First-principles data

Task: estimate the ωB97M-V/SMD//B3LYP-D4 result for the second intermediate in the aqueous cleavage of the Nb-N bond of NbO(OH)2-NHNbO(OH)2 (a cluster model of the oxidised surface of a nitride of Nb) by HF (3 further explicit waters, etchant at 1 mol/L, a path on which the metal first binds the new group; at this point: with the bond whole and a new group other than water on the metal).
Answer: Nb-N Wiberg bond order (bond to the leaving group) 0.39, intrinsic atomic orbital charge on the central Nb 1.84 e, intrinsic atomic orbital charge on the leaving N -0.96 e and Nb-F Wiberg bond order (new bond) 0.60